{"compound": "K3TeO3F3", "space_group": "R3, #146", "method": "DFT-r2SCAN", "m_e* [mₑ]": 0.81}